formula  symmetry  case  functional  remark  result
ScGaO3  R3c  -2% biaxial strain in the (0001) plane  PBEsol  -  energy relative to the unstrained structure 10.54 meV/atom; mean in-plane stress (negative in compression) -8.050 GPa
In₂AlN₃ (indium aluminum nitride)  P3̄m1  at 8 GPa  PBE  doubtful  hole effective mass (harmonic mean over directions) 0.688 m_0
NbWMo₂S₈ (niobium tungsten molybdenum sulfide)  Pmm2  applied [100]–[001] shear of +1.5%  r2SCAN+D3(BJ)  -  avg. NN distance rNN 2.406 Å; minimum first-shell coordination distance d_min of W 2.404 Å; longest center-to-vertex distance in the W coordination polyhedron 2.417 Å
GaAlBN₃  Cm  at 8 GPa  r2SCAN+D3(BJ)  -  longest center-to-vertex distance in the N coordination polyhedron 1.832 Å; relative volume variation -3.825 %